YB$_{4}$ (yttrium tetraboride) (P4/mbm) by HSE06+SOC → undoped carriers of each sign (300 K) 7.7e+20 per cm³, undoped carriers of each sign (600 K) 8.1e+20 per cm³, undoped carriers of each sign (900 K) 8.8e+20 per cm³
InSbSe3 (Cmc21) by r2SCAN and r2SCAN+rVV10 (remark: signs depend on the cell's orientation) → Pockels coefficient (r33) -11.4 pm/V, Pockels coefficient (r51) 10.3 pm/V, Pockels coefficient (r13) 7.79 pm/V, Pockels coefficient (r23) -1.90 pm/V, Pockels coefficient (r42) -1.13 pm/V
Sr$_{3}$MnTiO$_{7}$ (I4mm) by r2SCAN+U → energy above hull 11 meV/atom, density 5.28 g/cm³
Ca$_{4}$Bi$_{6}$O$_{13}$ (Amm2) by r2SCAN meta-GGA → mean on site force constant (Ca) 122 N/m, mean on site force constant (Bi) 258 N/m, mean on site force constant (O) 139 N/m
Bi$_{3}$(TeO$_{6}$)(BO$_{3}$) (P6$_{3}$) by r2SCAN meta-GGA → energy of formation -1.55 eV/atom
Sr$_{7}$Zr(BO$_{3}$)$_{6}$ (R-3) by r2SCAN meta-GGA → nearest neighbours (B–O) 1.36 Å, nearest neighbours (Zr–O) 2.08 Å, nearest neighbours (Sr–O) 2.48 Å
LiP5 (Pna21), electrons by r2SCAN+SOC → highest power factor over relaxation time (with a coefficient of at least 100 microvolt per K, 300 K) 9.7 ×10¹⁰ W/(m K² s)
wolframite InTaO4 (P2/c), at 300 K by r2SCAN meta-GGA → lattice thermal conductivity 13 W/(m K), isotopically pure lattice thermal conductivity 13 W/(m K), lattice thermal conductivity in 100 nm grains 7.7 W/(m K), lattice thermal diffusivity 4.9 mm²/s, isochoric heat capacity 2.60 MJ/(m³ K), heat capacity weighted anharmonic linewidth percent of frequency 1.4